Computed values

At the HSE06 ΔSCF on r2SCAN+rVV10 geometries level, an O atom (in CH3O; bonded to C, and to 3 La of the surface; accepting an H bond from O) of reacted MeOH (split into CH3O (on La) and H (on La and O)) on clean (0001) surface of hexagonal La2O3 (θ = 0.83 nm⁻²) (remark: not checked against measurements; other products may be lower; a little less sure, as it converged slowly) shows an O 1s CLS (ref. O bonded to H and C in MeOH gas) of -4.11 eV.